[SCAN+rVV10] Ga₂TeS (P6₃mc, #186) (remark: doubtful: it includes the strain energy of another functional's geometry): formation energy = -0.47 eV per atom
[mTASK] YAlO3 (Pnma), W substituting for Al, 1 in 8: net μ_spin per cell = 3 μB